DFT results

Formula  Symmetry  Method  Static ε_r  measured
γ-TeO2  P212121  r2SCAN meta-GGA  15.2  TeO2 (P41212): static permittivity 23.4 (single crystal, 298 K)
tetragonal Sn₂TiO₄  No. 135  r2SCAN meta-GGA  101.0  -
sphene (calcium titanium silicate)  No. 15  r2SCAN meta-GGA  74.4  CaTiSiO5 (titanite, P21/c): static permittivity 45
tetragonal ordered Mg₀.₂Hg₀.₈S  No. 119  r2SCAN and r2SCAN+rVV10  17.1  -
orthorhombic Cr₂MoSi₆  No. 21  r2SCAN meta-GGA  55.1  -
xenotime yttrium phosphate  -  r2SCAN meta-GGA  8.6  static permittivity 8.1 (xenotime, natural mineral)
triclinic (C₄H₁₀N₂)(C₆H₆O₂)  No. 2  r2SCAN and r2SCAN+rVV10  3.5  -
monoclinic TaCu₃TeSe₂S  No. 8  r2SCAN meta-GGA  7.2  -